At the r2SCAN level, tetragonal LaCuOTe (lanthanum copper oxytelluride) in No. 129 (remark: without LO-TO splitting) shows a highest optical phonon frequency at Γ of 409 cm-1. At the r2SCAN level, rhombohedral lead titanium fluoride (PbTiF$_6$) in No. 166 (remark: without LO-TO splitting) shows a highest optical phonon frequency at Γ of 625 cm-1.